Simulation summary

Crystal; Case; Method; Quadrupole coupling eQVzz/h of ⁶⁹Ga [MHz]; Net spin on the atom (in its Voronoi cell) [electrons]
wurtzite gallium mononitride; Mn_Ga-P_N associate, charge +2, spin 1, about C3v symmetry, nucleus: Ga with 3 N at 1.92 Å and 1 P at 2.27 Å, 3.7 Å from the atom with the most spin, mean of 3 alike; DD-PBE0 on HSE06 geometries; 21.2; 0.008